Simulation summary

Calculations on C1 Hf2 N1 (R-3m) (+0.75% axial strain in the [0001] direction) with SevenNet-l3i5 (machine-learned potential) yield a strain-induced change in total energy of 0.690 meV per atom and a uniaxial stress (tension positive) of 2.439 GPa.